r2SCAN run on CeU4CN4 (R-3m) finished: E_form = -1.30 eV atom⁻¹
r2SCAN+rVV10 run on 2H-NbS2 (P63/mmc) finished: E_form = -1.15 eV atom⁻¹; vs expt.: NbS2 (phase not stated): formation enthalpy -356 kJ/mol (298.15 K)
r2SCAN+U run on Ca3EuMn2O8 (P4mm) finished: E_form = -2.82 eV atom⁻¹
r2SCAN run on BaCu9Sn4 (I4/mcm) finished: E_form = -0.15 eV atom⁻¹
r2SCAN run on Co3Rh (Pm-3m) finished: E_form = 0.00 eV atom⁻¹
r2SCAN+rVV10 run on KAgPuTe3 (Cmcm) finished: E_form = -0.99 eV atom⁻¹
r2SCAN+rVV10 run on Cs2TlCa2Cl7 (I4/mmm) finished: E_form = -2.40 eV atom⁻¹
r2SCAN run on HfMnFeAl (F-43m) finished: E_form = -0.23 eV atom⁻¹
r2SCAN run on Hf2Fe3Pt (P63/mmc) finished: E_form = -0.45 eV atom⁻¹
r2SCAN+rVV10 run on BaCdSbCl (P4/nmm) finished: E_form = -1.55 eV atom⁻¹
r2SCAN run on Li2PaNpO6 (R-3) finished: E_form = -3.17 eV atom⁻¹
r2SCAN run on MnFeCoGa (Pmmm) finished: E_form = -0.18 eV atom⁻¹
r2SCAN run on KNaPa2S5 (I4/mcm) finished: E_form = -1.77 eV atom⁻¹
r2SCAN run on BaGd2ZnO5 (Pnma) finished: E_form = -3.09 eV atom⁻¹
r2SCAN run on Y3IrGa3Si2 (P-62m) finished: E_form = -0.85 eV atom⁻¹
r2SCAN+U run on Cs4KPu3O12 (I4/m) finished: E_form = -2.42 eV atom⁻¹
r2SCAN+U run on RbNpVO6 (C2) finished: E_form = -2.63 eV atom⁻¹
r2SCAN+rVV10 run on AuSn4Te5 (I4/mmm) finished: E_form = -0.18 eV atom⁻¹
r2SCAN run on La2NiPtC (P4/mmm) finished: E_form = -0.62 eV atom⁻¹
r2SCAN+U run on Sr2Fe2(PO4)3F2 (P-1) finished: E_form = -2.65 eV atom⁻¹
r2SCAN run on CeSm2YN4 (P2/m) finished: E_form = -1.79 eV atom⁻¹
r2SCAN run on SrCa2SbO6 (P1) finished: E_form = -2.46 eV atom⁻¹
r2SCAN run on Ca2LuRuO6 (C2/m) finished: E_form = -2.72 eV atom⁻¹
r2SCAN run on BaZn2Al5 (Immm) finished: E_form = -0.17 eV atom⁻¹
r2SCAN run on ZrNi15Sn4 (P4/mmm) finished: E_form = -0.19 eV atom⁻¹
r2SCAN+U run on Rb4LaNp3O12 (C2/m) finished: E_form = -2.92 eV atom⁻¹
r2SCAN+rVV10 run on RhTh4Se2S (P2/m) finished: E_form = -1.64 eV atom⁻¹
r2SCAN run on PrAg2Si2 (I4/mmm) finished: E_form = -0.47 eV atom⁻¹
r2SCAN run on YZrCu4Si4 (P4/mmm) finished: E_form = -0.55 eV atom⁻¹
r2SCAN+rVV10 run on C5H3NI2 (Fmm2) finished: E_form = 0.14 eV atom⁻¹
r2SCAN+rVV10 run on C13H12ClNO (P21) finished: E_form = -0.18 eV atom⁻¹
r2SCAN+U run on FePdTeO6 (P42nm) finished: E_form = -1.13 eV atom⁻¹